First-principles data

[MACE-MPA-0 (machine-learned potential)] AuNb2C (space group No. 194), under biaxial strain of +3% in the (11-20) plane, other dimensions fixed: energy difference ΔE with respect to the unstrained lattice = 27.89 meV per atom, direction-averaged in-plane stress σip (positive for tension) = 8.443 GPa
[PET-OMAD-S (machine-learned potential)] ordered NiGe0.5Si0.5 (space group No. 11), -1% equibiaxial strain in (001): energy difference ΔE with respect to the unstrained lattice = 1.892 meV per atom, direction-averaged in-plane stress σip (positive for tension) = -2.470 GPa
[DFT-HSE06] Nb7Mo (space group P4/mmm), +1.5% biaxial strain in the (110) plane, other dimensions held (remark: doubtful): energy difference ΔE with respect to the unstrained lattice = 9.589 meV per atom
[MACE-MPA-0 (machine-learned potential)] AlGa3Au2Ca2 (space group No. 8), uniaxially strained by +3.6% along [100], zero transverse strain: energy difference ΔE with respect to the unstrained lattice = 7.670 meV per atom, uniaxial stress σ (positive in tension) = 3.236 GPa
[PET-OMAD-S (machine-learned potential)] B8P6SbAs (space group Amm2), -1.2% uniaxial strain along [001]: energy difference ΔE with respect to the unstrained lattice = 1.285 meV per atom, uniaxial stress σ (positive in tension) = -2.732 GPa
[MACE-MPA-0+D3(BJ) (machine-learned potential)] GaAs5Se6Te3 (space group P3m1), +3% biaxial strain in the (0001) plane: energy difference ΔE with respect to the unstrained lattice = 9.418 meV per atom, direction-averaged in-plane stress σip (positive for tension) = 2.002 GPa
[EAM (force field)] Cu4Ti3 (space group No. 139), -1.2% equibiaxial strain in (001) (remark: doubtful: it relaxed to a cell whose proportions differ from the given one's by over 8%): energy difference ΔE with respect to the unstrained lattice = 0.891 meV per atom, direction-averaged in-plane stress σip (positive for tension) = -0.810 GPa
[DFT-r2SCAN] TaNbW6 (space group P4/mmm), +2% biaxial strain in the (001) plane: energy difference ΔE with respect to the unstrained lattice = 20.95 meV per atom, direction-averaged in-plane stress σip (positive for tension) = 10.33 GPa
[PET-OMAD-S (machine-learned potential)] NiPt2Zr3Ge3 (space group No. 156), -1% equibiaxial strain in (11-20): energy difference ΔE with respect to the unstrained lattice = 2.866 meV per atom, direction-averaged in-plane stress σip (positive for tension) = -2.535 GPa
[PET-OMAD-S (machine-learned potential)] In2AlPdRh2Zr3 (space group No. 38), +1% equibiaxial strain in (001): energy difference ΔE with respect to the unstrained lattice = 1.910 meV per atom, direction-averaged in-plane stress σip (positive for tension) = 1.675 GPa
[CHGNet 0.3.0 (machine-learned potential)] TiO2(B) (space group C2/m), +1% uniaxial strain along [100]: energy difference ΔE with respect to the unstrained lattice = 0.594 meV per atom, uniaxial stress σ (positive in tension) = 1.506 GPa
[r2SCAN+D3(BJ)] SnTi4S10 (space group No. 12), +3.6% equibiaxial strain in (001): energy difference ΔE with respect to the unstrained lattice = 13.92 meV per atom, direction-averaged in-plane stress σip (positive for tension) = 3.028 GPa